Computed values

CuSbSn in No. 216 | PET-OMAD-S (machine-learned potential) | shear modulus (Hill average) 8.13 GPa | Young's modulus (Hill average) 23.50 GPa | elastic constant C11 112.0 GPa | elastic constant C12 52.45 GPa | elastic constant C44 1.98 GPa | Poisson's ratio (Hill average) 0.446
CsZnCuSe2 in Cmme | PET-OMat-S (machine-learned potential) | shear modulus (Hill average) 8.30 GPa | Young's modulus (Hill average) 21.55 GPa | Poisson's ratio (Hill average) 0.298 | longitudinal speed of sound in a polycrystal 2.439 km/s | transverse speed of sound in a polycrystal 1.308 km/s | elastic Debye temperature 142.0 K
Ag3NbS2TeSe in Cm | PET-OMat-S (machine-learned potential) | shear modulus (Hill average) 11.58 GPa | Young's modulus (Hill average) 29.64 GPa | highest zone-centre vibration of the computed cell 381.6 cm⁻¹ | Poisson's ratio (Hill average) 0.280 | longitudinal speed of sound in a polycrystal 2.804 km/s | transverse speed of sound in a polycrystal 1.551 km/s
Y2CuAl in Fm-3m | PET-OMAD-S (machine-learned potential) | shear modulus (Hill average) 30.20 GPa | Young's modulus (Hill average) 78.24 GPa | elastic constant C11 86.71 GPa | elastic constant C12 52.24 GPa | elastic constant C44 43.96 GPa | Poisson's ratio (Hill average) 0.295
In₄SiGe₃O₁₄ in No. 166 | PBEsol | shear modulus (Hill average) 90.98 GPa | Young's modulus (Hill average) 239.9 GPa | highest zone-centre vibration of the computed cell 823.3 cm⁻¹ | Poisson's ratio (Hill average) 0.319 | longitudinal speed of sound in a polycrystal 7.090 km/s | transverse speed of sound in a polycrystal 3.659 km/s
CuGeSb in P213 | PET-OMAD-S (machine-learned potential) | shear modulus (Hill average) 12.83 GPa | Young's modulus (Hill average) 36.62 GPa | elastic constant C11 105.7 GPa | elastic constant C12 73.35 GPa | elastic constant C44 10.98 GPa | Poisson's ratio (Hill average) 0.427
ScPd₂Zn₃ in No. 191 | PET-MAD-S 1.6 (machine-learned potential) | shear modulus (Hill average) 45.89 GPa | Young's modulus (Hill average) 120.5 GPa | elastic constant C11 156.0 GPa | elastic constant C12 73.79 GPa | elastic constant C13 76.38 GPa | elastic constant C33 211.9 GPa
Sr2ZrTiO6 in Pm | MACE-MPA-0 (machine-learned potential) | shear modulus (Hill average) 23.78 GPa | Young's modulus (Hill average) 63.24 GPa | highest zone-centre vibration of the computed cell 776.9 cm⁻¹ | energy of mixing from SrTiO3 and SrZrO3 in the P21/m structure 9.002 meV/atom | Poisson's ratio (Hill average) 0.330 | longitudinal speed of sound in a polycrystal 4.958 km/s
HgCd₃S₂Se₂ in No. 25 | MACE-MPA-0 (machine-learned potential) | shear modulus (Hill average) 13.25 GPa | Young's modulus (Hill average) 36.09 GPa | Poisson's ratio (Hill average) 0.362 | longitudinal speed of sound in a polycrystal 3.323 km/s | transverse speed of sound in a polycrystal 1.546 km/s | elastic Debye temperature 169.8 K
Mg₂SCl₂ in No. 166 | PET-OMat-S+D3(BJ) (machine-learned potential) | shear modulus (Hill average) 21.75 GPa | Young's modulus (Hill average) 54.00 GPa | elastic constant C11 97.18 GPa | elastic constant C12 23.48 GPa | elastic constant C13 13.23 GPa | elastic constant C33 44.48 GPa
CaZrTeO₆ in No. 149 | optPBE-vdW | shear modulus (Hill average) 46.84 GPa | Young's modulus (Hill average) 120.9 GPa | elastic constant C11 219.0 GPa | elastic constant C12 108.5 GPa | elastic constant C13 51.31 GPa
ScAgSe2 in P3m1 | PET-OMat-S (machine-learned potential) | shear modulus (Hill average) 17.26 GPa | Young's modulus (Hill average) 47.13 GPa | elastic constant C11 83.82 GPa | elastic constant C12 38.56 GPa | elastic constant C13 47.27 GPa | elastic constant C33 92.94 GPa
YBiV₂O₈ in No. 119 | PBEsol | shear modulus (Hill average) 43.29 GPa | Young's modulus (Hill average) 116.8 GPa | highest zone-centre vibration of the computed cell 877.9 cm⁻¹ | energy of mixing from BiVO4 and YVO4 in the I41/amd structure 5.322 meV/atom | Poisson's ratio (Hill average) 0.349 | longitudinal speed of sound in a polycrystal 5.924 km/s
Al₂NP in No. 156 | PBEsol | shear modulus (Hill average) 55.41 GPa | Young's modulus (Hill average) 143.5 GPa | elastic constant C11 185.1 GPa | elastic constant C12 80.54 GPa | elastic constant C13 68.69 GPa | elastic constant C33 250.8 GPa
Y₃ZnAl₃Si₂ in No. 189 | PET-OMat-S (machine-learned potential) | shear modulus (Hill average) 46.28 GPa | Young's modulus (Hill average) 117.4 GPa | elastic constant C11 130.4 GPa | elastic constant C12 66.43 GPa | elastic constant C13 55.92 GPa | elastic constant C33 144.3 GPa
Mo₂RuIr₅Al₄ in No. 139 | PET-OMAD-S (machine-learned potential) | shear modulus (Hill average) 139.0 GPa | Young's modulus (Hill average) 352.9 GPa | highest zone-centre vibration of the computed cell 382.0 cm⁻¹ | energy of mixing from MoIr3Al2 and MoRu3Al2 in the P4/mmm structure -5.461 meV/atom | Poisson's ratio (Hill average) 0.269 | longitudinal speed of sound in a polycrystal 5.654 km/s